[B2GP-PLYP-D3(BJ)//ωB97X-D3(BJ)] gas-phase ion-pair formation e⁻ + Si(OH)3(OEt) → Si(OH)3⁻ + OEt⁺ (rearranged) + e⁻ (remark: not checked against measurements): thermochemical threshold at 0 K = 10.33 eV
[B2GP-PLYP-D3(BJ)//ωB97X-D3(BJ)] gas-phase dissociative electron attachment e⁻ + CuH(dmap) → Cu(dmap) + H⁻, dmap: 1-dimethylamino-2-propoxo (remark: not checked against measurements): thermochemical threshold at 0 K = 1.14 eV
[PBE0-D3(BJ)//ωB97X-D3(BJ)] loss of F⁻ from C3F6 on gas-phase electron attachment to leave neutral CF2CFCF2, parent molecule: hexafluoropropene (remark: not checked against measurements): thermochemical threshold at 0 K = 1.58 eV
[B2GP-PLYP-D3(BJ)//ωB97X-D3(BJ)] loss of S⁻ from WO2S on gas-phase electron attachment to leave neutral WO2 (remark: not checked against measurements): thermochemical threshold at 0 K = 2.65 eV
[PBE0-D3(BJ)//ωB97X-D3(BJ)] O-atom loss on electron ionization of gaseous IrO4 (products: IrO3⁺ + O + 2 e⁻) (remark: not checked against measurements): thermochemical threshold at 0 K = 13.03 eV
[CCSD(T)//ωB97X-D3(BJ)] loss of Br⁻ from RuBr2(CO)2 on gas-phase electron attachment to leave neutral RuBr(CO)2 (remark: not checked against measurements): thermochemical threshold at 0 K = -0.81 eV
[PBE0-D3(BJ)//ωB97X-D3(BJ)] gas-phase DEA reaction IrF(NH2) + e⁻ → Ir(NH2)⁻ + F (remark: not checked against measurements; a ground state's spin is unsure): thermochemical threshold at 0 K = 3.72 eV
[CCSD(T)//ωB97X-D3(BJ)] gas-phase dissociative electron attachment e⁻ + phenol → C6H5O⁻ (SMILES Oc1[c]cccc1) + H (remark: not checked against measurements): thermochemical threshold at 0 K = 3.10 eV
[B2GP-PLYP-D3(BJ)//ωB97X-D3(BJ)] gas-phase dissociative ionization e⁻ + LaHEt2 → LaHEt⁺ + C2H5 + 2 e⁻ (remark: not checked against measurements): thermochemical threshold at 0 K = 7.75 eV
[PBE0-D3(BJ)//ωB97X-D3(BJ)] F-atom loss on electron ionization of gaseous CH2FI (products: CH2I⁺ + F + 2 e⁻): thermochemical threshold at 0 K = 12.97 eV
[B2GP-PLYP-D3(BJ)//ωB97X-D3(BJ)] gas-phase ion-pair formation e⁻ + ZrCl3(StBu) → ZrCl3⁻ + StBu⁺ (rearranged) + e⁻ (remark: not checked against measurements; a ground state's spin is unsure; spin-contaminated): thermochemical threshold at 0 K = 8.84 eV
[ωB97M-V//ωB97X-D3(BJ)] gas-phase dissociative ionization e⁻ + SbCl2(NHMe) → SbCl2⁺ + NHMe + 2 e⁻ (remark: not checked against measurements): thermochemical threshold at 0 K = 10.95 eV